Calculated properties

| Formula | Symmetry | Functional | Remark | Energy of mixing from NaLuO2 and NaLuS2 in the I41/amd structure [meV/atom] |
|---|---|---|---|---|
| Na$_2$Lu$_2$S$_3$O | C2 | GGA-PBEsol | doubtful: the cell's symmetry or starting geometry may have kept it from a lower structure | 120.9 |